{"compound": "Fe2PtNi", "space_group": "Cmmm", "system": "+3% biaxial strain in the (010) plane", "method": "DFT (LDA)", "net magnetization [μB/atom]": 1.58}
{"compound": "Ru2Rh3Co3", "space_group": "P3m1", "system": "+3% biaxial strain in the (0001) plane", "method": "DFT-PBE", "net magnetization [μB/atom]": 0.80}
{"compound": "CrNiF4", "space_group": "Cmmm", "method": "DFT-PBE", "remark": "not the ground state", "net magnetization [μB/atom]": 0.85}
{"compound": "RhCo", "space_group": "R-3m", "system": "+3% biaxial strain in the (0001) plane, other dimensions held", "method": "DFT-PBE", "net magnetization [μB/atom]": 1.26}